Simulation summary

## B<sub>8</sub>IrPt<sub>3</sub> (space group Fmm2, no. 42)
r²SCAN results
remark: doubtful: the cell and its end members may not have kept one structure
energy of mixing ΔE<sub>mix</sub> (reference states: IrB<sub>2</sub> and PtB<sub>2</sub>, both in space group Pmmn): 15.22 meV per atom